First-principles data

CsSH [I4/m]
functional: GW (G0W0 from r2SCAN)
calculated band gap Eg: 6.03 eV

Cu2Hg3SiS6 [P212121]
functional: HSE06
calculated band gap Eg: 1.64 eV

LiCuTiO3 [#161]
functional: DD-r2SCANH with spin-orbit coupling
calculated band gap Eg: 2.73 eV

Ag4AsSe4Cl [#4]
functional: HSE06
calculated band gap Eg: 1.37 eV